N segregant at the Ti-terminated Cu(111)/TiN(111) coincidence interface, areal solute density 1/0.66 nm⁻², commensurate 4:3 surface cells, θ = 30°, ε(TiN) = -2.4%, -2.4%
functional: GGA-PBEsol
remark: the same calculation in r2SCAN missed its lab check; an idealized interface, with no sites tried inside the TiN; the conductor would break within itself first
solute-induced change in the work of separation per solute atom in the Rice-Wang model, solute on the TiN side after fracture (negative = embrittling): -1.47 eV

interstitial H at the coincidence interface of tetragonal MoSi2(110) with Ti(0001), area per solute 0.71 nm², surface cell ratio 4:9, relative rotation 0.1°, residual Ti strain 2.8% / 2.5%
functional: RPBE
remark: the same calculation in r2SCAN missed its lab check; an idealized interface, with no sites tried inside the Ti; the conductor would break within itself first
solute-induced change in the work of separation per solute atom in the Rice-Wang model, solute on the MoSi2 side after fracture (negative = embrittling): 0.31 eV

Co at the hcp Ru Σ7 (21-30)[0001] symmetric tilt GB, areal solute density 1/0.61 nm⁻²
functional: GGA-PBEsol
remark: only its sign in r2SCAN was checked against measurements; the host has moments that may be an artifact
effect of solute on work of separation, per solute atom, Rice-Wang (positive = cohesion-enhancing, negative = embrittling), ground-state solute site on either fracture surface: -0.19 eV

Cl substituting for Al at the coincidence interface of Al-terminated θ-CuAl2(001) with Ti(0001), area per solute 1.08 nm², surface cell ratio 3:15, relative rotation 15°, residual Ti strain 0.1% / -3.6%
functional: GGA-PBEsol
remark: the same calculation in r2SCAN missed its lab check; an idealized interface, with no sites tried inside the Ti; the partner has distorted; the interface was relaxed in a higher electronic state; the conductor would break within itself first
change in Griffith work of interfacial separation per solute atom (Rice-Wang, negative if embrittling), solute on the titanium fracture surface: -2.20 eV

Cu-doped Σ5 (001) twist grain boundary in fcc Ir, areal solute density 1/0.74 nm⁻²
functional: RPBE
remark: only its sign in r2SCAN was checked against measurements
effect of solute on work of separation, per solute atom, Rice-Wang (positive = cohesion-enhancing, negative = embrittling), ground-state solute site on either fracture surface: -0.51 eV

N in fcc Rh at the Σ = 11 symmetric tilt boundary, GB plane (113), rotation axis [1-10], areal solute density 1/0.84 nm⁻²
functional: GGA-PBEsol
remark: only its sign in r2SCAN was checked against measurements
Rice-Wang embrittlement energy per solute atom, signed negative for embrittlers and positive for cohesion enhancers, solute not redistributed after cleavage: -1.50 eV

Al in place of Si at the MoSi2(110) (tetragonal) / TiN(111) (Ti-terminated) coincidence interface, areal solute density 1/0.71 nm⁻², commensurate 4:9 surface cells, θ = 0.1°, ε(TiN) = 0.9%, 0.6%
functional: r²SCAN
remark: this method missed its lab check; an idealized interface, with no sites tried inside the TiN; the conductor would break within itself first
solute-induced change in the work of separation per solute atom in the Rice-Wang model, solute on the MoSi2 side after fracture (negative = embrittling): -0.31 eV
segregation-induced change in W_sep per unit area (solute staying on the MoSi2 fracture surface): -0.07 J m-2

As substitution for Si at the (101) TB in MnP-type NiSi, areal solute density 1/1.01 nm⁻²
functional: r²SCAN
remark: not checked against measurements; the fracture surfaces are metastable
Rice-Wang embrittlement energy per solute atom, signed negative for embrittlers and positive for cohesion enhancers, solute not redistributed after cleavage: -1.09 eV
W_sep(segregated) − W_sep(clean), as-cleaved solute position: -0.17 J m-2
E_seg^FS (substitutional in bulk NiSi → as-cleaved surface site, negative = bound): -1.34 eV